V6NiIr in Pm-3 was studied in DFT-r2SCAN, where its B0 equals 235 GPa.
Within DFT-r2SCAN, LaGeSbO6 in P312 is found to have a B0 of 154 GPa.
Within r2SCAN+rVV10, GeAs2 in Pbam is found to have a B0 of 27 GPa.
Ta2MoSi6 in C222 was studied in DFT-r2SCAN, where its B0 equals 202 GPa.
orthorhombic SrCuO2 was studied in DFT-r2SCAN, where its B0 equals 101 GPa.
Within r2SCAN+rVV10, CrSe2 in P6_3/mmc is found to have a B0 of 38 GPa.
Within DFT-r2SCAN, Sr3(BO3)As in P6_3/mmc is found to have a B0 of 60 GPa.
Within DFT-r2SCAN, Sc3Mg3Pt2Au in P-62m is found to have a B0 of 97 GPa.